compound & symmetry & system & functional & surface energy [J/m²] \\
\hline
Ca$_{2}$O$_{5}$Tl$_{2}$ & Cmcm, #63 & (131) facet & DFT-r2SCAN & 0.83 \\
Ca$_{2}$Cu$_{6}$Mg$_{2}$Zn$_{9}$ & R$\bar{3}$m, #166 & (11$\bar{2}$0) facet & DFT-r2SCAN & 1.16 \\